Simulation summary

At the transition-state theory on rev-vdW-DF2//r2SCAN+rVV10 level, the reaction [C4H9O3P]H* + HfCl4 → [C4H9O3P]HfCl3* + HCl at a full inhibitor layer of butylphosphonic acid (bound by BuPO3H2 + OH* → PC4H10O3* + H2O; 0.7 per nm²) on methyl-functionalized amorphous SiO2 (model of SiOCH) with 2.8 Si-CH3/nm² and 1.4 OH/nm² (1.45 nm² cell, gas at 10 Pa) (remark: not checked against measurements; a chelated product may be lower; no saddle was found; one patch of a glass that a learned potential made; the products lie above the transition state; the slab may have a lower form; with estimated vibrations) shows a log10 of the net rate per site in s⁻¹, ignoring competing reactions (150 °C) of 2.6, a log10 of the net rate per site in s⁻¹, ignoring competing reactions (250 °C) of 4.1 and a log10 of the net rate per site in s⁻¹, ignoring competing reactions (350 °C) of 4.0.
At the HSE06 on r2SCAN geometries level, an O atom (bonded to 1 In and 2 Ga; 3.42 Å from the defect) at an O vacancy (charge 0; the missing O was bonded to 1 In, 1 Ga and 2 Zn; nearest metals Ga at 1.5 Å, Zn at 1.8 Å, In at 2.3 Å, Zn at 2.6 Å and Ga at 3.4 Å) in InGaZnO4 (amorphous, quench rate = 270 K/ps) (remark: such values missed their lab check; a learned potential made the glass; the structure isn't a minimum in HSE06; includes a lasting rearrangement of the glass) shows a quadrupole coupling C_Q of ¹⁷O of 5.34 MHz.